Computed values

At the rev-vdW-DF2 level, an ordered monolayer of the carboxylic acid C9H18O2 (R-COOH → RCOO* + ½ H2, R = octyl) on bare Cu(111) substrate (3.64 × 10¹⁴ molecules/cm², 1 per cell) shows a number of gauche defects in the tails of 0 per cell, a mean molecule–substrate bond count of 2 per molecule and an average distance from the adsorbate's O to the surface Cu atoms it is bonded to of 2.00 Å.
According to rev-vdW-DF2, an ordered monolayer of the carboxylic acid C19H38O2 (R-COOH → RCOO* + ½ H2, R = octadecyl) on bare Mo(110) substrate (4.09 × 10¹⁴ molecules/cm², 2 per cell) (remark: a carboxylate has bent over, and binds through its carbon too) has a number of gauche defects in the tails of 0 per cell, a mean molecule–substrate bond count of 6 per molecule, an average distance from the adsorbate's O to the surface Mo atoms it is bonded to of 2.18 Å and an average distance from the adsorbate's C to the surface Mo atoms it is bonded to of 2.44 Å.
According to rev-vdW-DF2, an ordered monolayer of the carboxylic acid C19H38O2 (R-COOH → RCOO* + H*, R = octadecyl, H* on a surface anion) on bare (111) surface of Cu2O (3.23 × 10¹⁴ molecules/cm², 1 per cell) (remark: a non-stoichiometric surface may be more stable; protons moved, so the layer isn't quite the equation's product; includes a rearrangement of the surface) has a number of gauche defects in the tails of 0 per cell, a mean molecule–substrate bond count of 1 per molecule and a length of the bond between the molecule's oxygen atom and the surface copper atom of 1.87 Å.
At the rev-vdW-DF2 level, an ordered monolayer of the aminosilane C15H35NSi (O-H* + R-SiMe2(NMe2) → O-SiMe2R* + HNMe2, R = undecyl) on α-quartz SiO2(0001) with 9.7 geminal silanols per nm² (2.44 molecules per nm², 2 per cell) shows a number of gauche defects in the tails of 0 per cell, a mean molecule–substrate bond count of 1 per molecule and an average distance from the adsorbate's Si to the surface O atoms it is bonded to of 1.71 Å.
According to rev-vdW-DF2, an ordered monolayer of the amine C4H11N (R-NH2 → RNH2*, R = butyl) on bare Ru(0001) substrate (5.29 × 10¹⁴ molecules/cm², 1 per cell) has a number of gauche defects in the tails of 0 per cell, a mean molecule–substrate bond count of 1 per molecule and a length of the bond between the molecule's nitrogen atom and the surface ruthenium atom of 2.22 Å.
At the rev-vdW-DF2 level, an ordered monolayer of the phosphonic acid C11H23O3P (R-PO(OH)2 → RPO3H* + H*, R = undec-10-enyl, H* on a surface anion) on bare (-111) surface of the monoclinic polymorph of HfO2 (4.58 × 10¹⁴ molecules/cm², 2 per cell) (remark: a proton has passed between the heads, so the equation gives their average form) shows a number of gauche defects in the tails of 0 per cell, a mean molecule–substrate bond count of 1.5 per molecule and an average distance from the adsorbate's O to the surface Hf atoms it is bonded to of 2.15 Å.
At the rev-vdW-DF2 level, an ordered monolayer of the phosphonic acid C10H6F17O3P (R-PO(OH)2 → RPO3H* + H*, R = 1H,1H,2H,2H-perfluorodecyl, H* on a surface anion) on Al2O3(0001) (α phase, clean surface) (3.41 × 10¹⁴ molecules/cm², 2 per cell) (remark: protons moved, so the layer isn't quite the equation's product; includes a rearrangement of the surface) shows a number of gauche defects in the tails of 0 per cell, a mean molecule–substrate bond count of 3 per molecule and an average distance from the adsorbate's O to the surface Al atoms it is bonded to of 1.89 Å.
According to rev-vdW-DF2, an ordered monolayer of the thiol C12H23F3S (R-SH → RS* + ½ H2, R = 12,12,12-trifluorododecyl) on bare W(110) substrate (4.04 × 10¹⁴ molecules/cm², 2 per cell) has a number of gauche defects in the tails of 0 per cell, a mean molecule–substrate bond count of 3 per molecule and an average distance from the adsorbate's S to the surface W atoms it is bonded to of 2.44 Å.